Simulation summary

Crystal; Symmetry; Functional; C_abs/V of a small sphere in water (400–700 nm) [μm²/μm³]; C_abs/V of a small sphere in water (700–1350 nm) [μm²/μm³]
Ta₄VMo₅; P4/mmm; DFT-r2SCAN; 12; 4.2